Calculated properties

formula, system, method, "bond length r(Al–N) at the defect centre (64-site cell, one-point Brillouin-zone sampling) [Å]"
cubic ZnSe, "pair made of a N substitutional on Se and an Al substitutional on Zn, charge state 0, C_3v symmetry", RPBE at r2SCAN's lattice, 1.862